Simulation summary

* Na2CoGeO4 in Pmn2_1, orthorhombic, +2% (100) biaxial strain, out-of-plane dimension fixed: DFT-PBEsol largest spin moment on one atom 2.498 μB, mean in-plane stress, positive in tension 3.231 GPa [measured: unstrained Na2CoGeO4 (phase not stated): ordered moment 3 μB (for Co, 1.2 K)]
* SrMn2Sb2O8 in R-3, rhombohedral: PBE+U largest spin moment on one atom 4.600 μB
* Cu2CoAl in P3m1, trigonal, in the unit cell of Ir2CoAl: revTPSS (remark: doubtful) largest spin moment on one atom 1.344 μB
* Bi2RuAlO6 in Fm-3m, cubic, at 4 GPa: DFT (LDA) (remark: doubtful) largest spin moment on one atom 0.001 μB
* HfTaMn4 in P6_3/mmc, hexagonal: DFT-PBE largest spin moment on one atom 0.040 μB
* FePS3, sheet: DFT-PBEsol largest spin moment on one atom 3.049 μB
* VO (vanadium(II) oxide) in R-3m, rhombohedral, uniaxial strain ε = +1% along [0001]: DFT-PBE largest spin moment on one atom 1.905 μB, energy relative to the unstrained cell 0.471 meV/atom, uniaxial stress, positive in tension 1.858 GPa
* KCoO2 in Cmme, orthorhombic, +2% (110) biaxial strain: DFT-PBEsol largest spin moment on one atom 2.542 μB, energy relative to the unstrained cell 4.498 meV/atom, mean in-plane stress, positive in tension 2.699 GPa
* CuFeMnO4 in Cmcm, orthorhombic: PBE+U largest spin moment on one atom 4.150 μB
* TaRuO4 in P2_1/c, monoclinic: DFT (r2SCAN) largest spin moment on one atom 0.809 μB
* cubic cobaltosic oxide: PBE+U (remark: not the ground state; doubtful: the run may have ended in a false, metastable or unconverged electronic or spin state) largest spin moment on one atom 2.949 μB [measured: ordered moment 3.4 μB (spinel, for Co, neutron diffraction)]
* L12 trinickel silicide, in the unit cell of Ni3Ge: DFT (LDA) largest spin moment on one atom 0.000 μB, Poisson's ratio (Hill average) 0.283, longitudinal speed of sound in a polycrystal 6.586 km/s, transverse speed of sound in a polycrystal 3.620 km/s, elastic Debye temperature 547.0 K